Computed values

DFT-PBEsol predicts that orthorhombic calcium titanium oxide has a bulk modulus of 186 GPa. When it is measured, the bulk modulus is 176 GPa.
rVV10 predicts that Au$_4$Li [#71] has a density of states within about 0.2 eV of the Fermi level of 0.285 states/eV per atom.